lithium tungstate (Fd-3m) | r2SCAN | magnetization M: 0.00 μ_B/atom